Calculated properties

We ran PBEsol on orthorhombic NiFeB$_{2}$ in Pmn2$_{1}$ (remark: doubtful) and found that its DOS within ~0.2 eV of E$_{F}$ is 0.369 states/eV per atom.